Simulation summary

With optB88-vdW//rev-vdW-DF2, we obtain for the COOH adsorbate on Ru(0001) precovered with ethylcyclopentadienyl at an areal density of 1.3 nm⁻² (1.59 nm² cell) (remark: the same calculation in rev-vdW-DF2 missed its lab check on clean surfaces) an E_form (ref. H₂O(g), CH₄(g), H₂(g)) of 0.80 eV.